Calculated properties

We ran r2SCAN meta-GGA on Tl2Hg3Te4 (C2/c) and found that its E_f is -0.25 eV/atom.
We ran G₀W₀@HSE06 on ferric phosphate-II and found that its minimum direct quasiparticle gap within a single spin channel (G_0W_0, HSE06 starting point) is 4.79 eV, its CBM spin splitting ΔE_CBM (G₀W₀/HSE06) is 0.00 eV, its Eg (G0W0/HSE06) is 4.79 eV and its exchange splitting of the valence band maximum from G0W0 on top of HSE06 is 0.00 eV.
We ran r2SCAN meta-GGA on CaSiB3 (Cmmm) and found that its bulk modulus B0 is 121 GPa.
We ran r²SCAN+rVV10 on Li2IBr (Pmc2_1) and found that its total magnetic moment per atom is 0.00 Bohr magnetons per atom.